Computed values

Within r2SCAN+rVV10, the reaction [C4H9O3P]H* + MoCl5 → [C4H9O3P]MoCl4* + HCl at a full inhibitor layer of butylphosphonic acid (bound by BuPO3H2 + OH* → PC4H10O3* + H2O; 1.4 per nm²), less one molecule per cell, on amorphous WO3 with 4.1 OH per nm² (a model of tungsten's native oxide) (1.46 nm² cell) (remark: not checked against measurements; from a constrained structure, not a true saddle; one patch of a glass that a learned potential made; the true top may be higher) is found to have an apparent activation energy relative to the separated reactants of -0.39 eV and an activation energy from the adsorbed state of 0.63 eV. Within r2SCAN+rVV10, the reaction O-H* + Hf(NMe2)4 → O-Hf(NMe2)3* + HNMe2 (Hf(NMe2)4 = tetrakis(dimethylamido)hafnium) at a full inhibitor layer of bis(dimethylamino)dimethylsilane (bound by SiMe2(NMe2)2 + H* → SiC4H12N* + C2H7N; 3.1 per nm²), less one molecule per cell, on amorphous Ta2O5 surface with an OH density of 4.7 nm⁻² (slab cell with a surface area of 1.27 nm²) (remark: not checked against measurements; from a constrained structure, not a true saddle; one patch of a glass that a learned potential made; the slab has a lower form) is found to have an apparent activation energy relative to the separated reactants of -0.74 eV and an activation energy from the adsorbed state of 0.21 eV. Within HSE06-D3(BJ)//r2SCAN+rVV10, the reaction O-H* + Hf(NMe2)4 → O-Hf(NMe2)3* + HNMe2 (Hf(NMe2)4 = tetrakis(dimethylamido)hafnium) at a full inhibitor layer of (dimethylamino)trimethylsilane (bound by SiMe3(NMe2) + H* → SiC3H9* + C2H7N; 2.5 per nm²) on amorphous HfO2 surface with an OH density of 6.7 nm⁻² (slab cell with a surface area of 1.19 nm²) (remark: not checked against measurements; one patch of a glass that a learned potential made; the top may be a constrained point on the way into the layer) is found to have an apparent activation energy relative to the separated reactants of 0.70 eV, an activation energy from the adsorbed state of 1.76 eV and an increase in TS energy caused by the inhibitor, relative to the uninhibited surface, each at its best site of 2.75 eV. The reaction [CH3O3S]* + Mo(CO)6 → [CH3O3S]Mo(CO)5* + CO at a full inhibitor layer of methanesulfonic acid (bound by MeSO3H + NH2* → CH3SO3* + NH3; 3.4 per nm²) on amorphous Si3N4 with surface densities of 4.3 NH2 and 4.3 NH per nm² (slab cell with a surface area of 1.16 nm²) was studied in rev-vdW-DF2//r2SCAN+rVV10 (remark: not checked against measurements; its edge-sharing tetrahedra may be unusually reactive; one patch of a glass that a learned potential made; the slab has a lower form), where its apparent activation energy relative to the separated reactants equals 0.83 eV, its activation energy from the adsorbed state equals 1.35 eV, its reaction energy from the separated reactants to the adsorbed products equals 0.60 eV and its overall reaction energy, separated reactants to separated products equals 0.60 eV. Within r2SCAN+rVV10, the reaction [C4H9N]H* + Ru(EtCp)2 → [C4H9N]Ru(EtCp)* + EtCpH (Ru(EtCp)2 = bis(ethylcyclopentadienyl)ruthenium) at a full inhibitor layer of butylamine (bound by BuNH2 → C4H10N* + ½ H2; 2.5 per nm²) on clean Ru(0001) surface (slab cell with a surface area of 1.57 nm²) (remark: not checked against measurements; an unconfirmed saddle) is found to have an apparent activation energy relative to the separated reactants of 2.09 eV and an activation energy from the adsorbed state of 3.00 eV. The reaction O-H* + Ru(tmm)(CO)3 → O-Ru(CO)3(tmm·H)* (Ru(tmm)(CO)3 = tricarbonyl(trimethylenemethane)ruthenium) at a full inhibitor layer of (tert-butyl)(dimethylamino)dimethylsilane (bound by SiMe2(tBu)(NMe2) + H* → SiC6H15* + C2H7N; 2.1 per nm²), less one molecule per cell, on amorphous SiO2 surface with an OH density of 4.1 nm⁻² (slab cell with a surface area of 1.45 nm²) was studied in ωB97M-V//r2SCAN+rVV10 (remark: not checked against measurements; from a constrained structure, not a true saddle; one patch of a glass that a learned potential made; the slab has a lower form), where its apparent activation energy relative to the separated reactants equals 0.62 eV, its activation energy from the adsorbed state equals 1.36 eV and its increase in TS energy caused by the inhibitor, relative to the uninhibited surface, each at its best site equals 0.49 eV. The reaction Mo(NtBu)2(NMe2)2 → Mo(NtBu)2(NMe2)* + NMe2* (Mo(NtBu)2(NMe2)2 = bis(tert-butylimido)bis(dimethylamido)molybdenum) at a full inhibitor layer of pyridine (bound by pyridine → C5H4N* + ½ H2; 4.5 per nm²), less one molecule per cell, on bare TiN(100) (1.78 nm² cell) was studied in r2SCAN+rVV10 (remark: not checked against measurements; from a constrained structure, not a true saddle), where its apparent activation energy relative to the separated reactants equals 0.56 eV, its activation energy from the adsorbed state equals 1.30 eV and its increase in TS energy caused by the inhibitor, relative to the uninhibited surface, each at its best site equals 3.59 eV. Within optB88-vdW//r2SCAN+rVV10, the reaction [C4H9S]* + AlEt3 → Et* + [C4H9S]AlEt2 (AlEt3 = triethylaluminium) at a full inhibitor layer of butanethiol (bound by BuSH → C4H9S* + ½ H2; 5.9 per nm²) on bare Mo(110) (1.54 nm² cell) (remark: not checked against measurements; from a constrained structure, not a true saddle) is found to have an apparent activation energy relative to the separated reactants of 3.38 eV and an activation energy from the adsorbed state of 4.10 eV. Within r2SCAN+rVV10, the reaction Si-O + HF → Si-F + H-O of one molecule with one Si-O bond in amorphous Si44O66 (SiOₓ, x = 1.5) (lowest located in a site search for this bond type) (remark: barely checked against measurements; the glass is a bond-switching model; probably about 0.2 eV too low, to judge by coupled cluster on molecules) is found to have a reaction barrier measured from the free molecule and the empty glass of 0.20 eV. Within r2SCAN+rVV10, the reaction Mo(NMe2)4 → C8H23MoN4* + H* (by C-H scission; Mo(NMe2)4 = tetrakis(dimethylamido)molybdenum) at a full inhibitor layer of acetylacetone (enol) (bound by Hacac → C5H7O2* + ½ H2; 2.7 per nm²) on clean W(110) surface (slab cell with a surface area of 1.48 nm²) (remark: not checked against measurements) is found to have an apparent activation energy relative to the separated reactants of 0.99 eV, an activation energy from the adsorbed state of 1.73 eV and an increase in TS energy caused by the inhibitor, relative to the uninhibited surface, each at its best site of 5.38 eV. The reaction Al-O + H2O → Al-OH + H-O of one molecule with one Al-O bond in amorphous phase of Zr2Al2O7 (for cleavage of one typical 2.08 Å bond between the Al under attack (bound to 5 O) and the departing O (bound to 2 Al and 2 Zr, at 91°, 94° and 109° to that bond)) was studied in rev-vdW-DF2 on r2SCAN+rVV10 geometries (remark: barely checked against measurements; a learned potential made the glass; other bonds change too; probably about 0.2 eV too low, to judge by coupled cluster on molecules; the search is unsure in glasses with a metal), where its reaction barrier measured from the free molecule and the empty glass equals 1.78 eV and its activation energy E_a from the lowest-energy pre-reaction state at the bond equals 0.69 eV. The reaction Si-O + NH3 → Si-NH2 + H-O of one molecule with one Si-O bond in OSG network (SiCOH) of composition Si22C22O33H66 with as many CH3 groups as silicon atoms (3 typical bonds, averaged) was studied in rev-vdW-DF2 on r2SCAN+rVV10 geometries (remark: barely checked against measurements; the glass is a bond-switching model; probably about 0.2 eV too low, to judge by coupled cluster on molecules), where its reaction barrier measured from the free molecule and the empty glass equals 1.45 eV and its activation energy E_a from the lowest-energy pre-reaction state at the bond equals 1.50 eV.